DFT results

- BaSrYTaO6 [R3, No. 146]: r2SCAN mass per unit volume 6.70 g/cm^3, energy relative to competing phases 15 meV atom⁻¹, cohesive energy per atom 6.75 eV atom⁻¹
- Sr2TiSiO6 [Pnma], no spin: r2SCAN mass per unit volume 4.33 g/cm^3, cohesive energy per atom 6.27 eV atom⁻¹
- CrGe4 [P-3m1, No. 164]: r2SCAN mass per unit volume 5.45 g/cm^3, energy relative to competing phases 39 meV atom⁻¹, cohesive energy per atom 3.77 eV atom⁻¹, Fermi-level density of states 0.05 per eV per atom
- RaSnWO6 [P41, No. 76]: r2SCAN mass per unit volume 7.73 g/cm^3, energy relative to competing phases 104 meV atom⁻¹, cohesive energy per atom 5.71 eV atom⁻¹